Calculated properties

[HSE06 (partly with r2SCAN force constants) + T-matrix and Boltzmann transport] AlN, C_{N}, defect charge +5, off-center C resembling an interstitial next to a vacancy, scattering by free carriers excluded, 1e20 defects per cm³, mean over crystal directions (remark: the same calculation in r2SCAN missed its lab check on dopants that give free carriers; the defect's scattering is probably a little low; the force constants are rough): loss of lattice thermal conductivity (LTC) at 300 K = 72 %, increase in inverse thermal conductivity at 300 K = 7.5 m K/kW
[ωB97M-V/SMD//B3LYP-D4] first intermediate (INT1) of the Si(OH)F2-GeH3 + HF2⁻ reaction in water (Si–Ge bond cleavage, cluster model of SiGe), 3 further explicit waters, etchant at 1 mol/L, associative path; at this point: adduct: bond order (Wiberg) of the Si–Ge linkage to the departing fragment = 0.86, partial charge on the central Si from IAO population analysis = 1.68 e, leaving Ge atom charge (IAO) = 0.09 e
[r²SCAN] interfacial Ag in the Rh(111)/Ti-TiN(111) coincidence interface (Ti-terminated TiN), solute on the most open Rh site, one per 1.00 nm², 16:13 cell match, 13.9° rotation, TiN strain -0.4% and -0.4% (remark: not checked against measurements; an idealized interface, with no sites tried inside the TiN): solute segregation energy, referenced to a substitutional site in bulk Rh (negative values favour segregation) = 0.03 eV
[PBEsol on HSE06 geometries] HfO2 [#29], (Y_{Hf} + H_{i}) complex, charge -1, spin 1/2, about C1 symmetry, nucleus: O with 4 Hf at 2.10 to 2.27 Å and 1 H at 2.29 Å, 2.29 Å from the atom with the most spin (remark: this charge is never the stable one; the electron may be partly the host's own): ¹⁷O isotropic hyperfine coupling constant = -21.4 MHz, anisotropic part b of the ¹⁷O hyperfine interaction (A∥ = a_iso + 2b) = -6.08 MHz, electric quadrupole interaction constant eQV_zz/h of O-17 = -1.32 MHz, Voronoi spin population of the atom = 0.040 electrons
[LAK on r2SCAN geometries] amorphous In-Zn-O with In:Zn = 1:5, Zn atom (with a share of the trapped electrons; neighbours O at 1.96, 2.02 and 2.04 Å; nearest metal In at 2.55 Å; 2.52 Å from the defect) at an O vacancy holding one H (charge -1; as H on metal; the missing O was bonded to 4 Zn; nearest metals Zn at 1.9 Å, Zn at 1.9 Å, Zn at 2.0 Å, Zn at 2.5 Å and In at 3.0 Å) (remark: such values missed their lab check; a learned potential made the glass; it may ionize in a larger cell; metals trap two of the electrons, and in HSE06 such forms are almost never as stable as charge +1): ⁶⁷Zn quadrupolar coupling constant C_Q = -18.5 MHz, asymmetry ηQ of the quadrupole coupling tensor = 0.58
[CCSD(T)//ωB97X-D3(BJ)] gas-phase dissociative ionization e⁻ + WO2H(OiPr) → W(O)H(OiPr)⁺ + O + 2 e⁻ (remark: not checked against measurements; some of this molecule's thresholds have a large triples correction): thermodynamic energy threshold E_thr at 0 K = 15.03 eV
[PBEsol ΔSCF on r2SCAN geometries] α-quartz GeO2 [P3121], Al on Ge's site next to interstitial H, charge 0, atom: O with 1 H at 0.99 Å, 1 Ge at 1.82 Å and 1 Al at 1.89 Å, 1.0 Å from the defect (remark: such values missed their lab check): O 1s BE shift vs. pristine crystal = 1.94 eV
[B3LYP-D4/C-PCM] second transition state in the aqueous cleavage of the Ge-N bond of Ge(OH)3-NHGeH3 (a cluster model of germanium oxynitride) by water, 3 further explicit waters, in pure water, associative path; at this point: Ge-N breaks: distance between the central Ge and the leaving N = 3.181 Å, unsigned wavenumber of the imaginary mode = 82 cm⁻¹
[r2SCAN+rVV10] SrTiO3 in non-crystalline form, reaction Ti-O + H2 → Ti-H + H-O of one molecule with one Ti-O bond, at one 1.8 Å bond picked as typical, with the attacked Ti bonded to 4 O, and the leaving O to 1 Ti and 4 Sr at angles of 83°, 86°, 106° and 120° to the bond (remark: a learned potential made the glass; other bonds change too; reducing the cations instead may be far more favourable; the attacked bond doesn't fully break): change in zero-point energy from the isolated gas molecule and empty glass to the transition state = 0.10 eV, ZPE-corrected minus uncorrected reaction energy (both measured from the free gas and the empty glass) = 0.23 eV
[r2SCAN molecular dynamics] H-capped Si(111) (one H per first-layer Si) functionalized with 5.2 I per nm² by displacement of H, recoil ejection of I from the surface, outermost I atom with 1 I-Si bond to the surface, 3.7 eV recoil along the outward surface normal, 1.15 nm² cell, 0 K, single trajectory: restoring force on the iodine atom at t = 22.79 fs = 1.86 eV/Å, restoring force on the iodine atom at t = 49.19 fs = 1.88 eV/Å, restoring force on the iodine atom at t = 79.99 fs = 1.65 eV/Å, restoring force on the iodine atom at t = 123.99 fs = 0.68 eV/Å, restoring force on the iodine atom at t = 183.39 fs = 0.16 eV/Å
[rev-vdW-DF2] (101)-oriented alpha-cristobalite SiO2 with 4.9 Q3 Si-OH surface sites per nm², band of the umbrella of CH3 bonded to C (mixed with the wag of CH2 bonded to C and N; 3 modes per cell) at the reacting site after the step O-SiMe3* + SiH2(NEt2)2 → O-SiH2(NEt2)* + SiMe3(NEt2) (earlier: SiMe3(NMe2) binds at O-H and loses NMe2 as HNMe2), slab model with a cell area of 1.6 nm² (remark: such values missed their lab check in r2SCAN+rVV10; the product may have lower forms): harmonic vibrational frequency (intensity-weighted average) = 1365 cm⁻¹
[PBE0-D3(BJ)/SMD//B3LYP-D4 with no outer waters and a literature proton hydration energy] ionization of the monoanion [TeO(C6H4O2)(OH)3]⁻ to the dianion [TeO2(C6H4O2)(OH)2]²⁻ and H⁺ in aqueous media, ligand, in any protonation state: catecholate (remark: the same calculation in ωB97M-V/SMD missed its lab check; the method's mean absolute error on like measurements is 4.1 log units): ionisation constant pKa at 25 °C = 14.3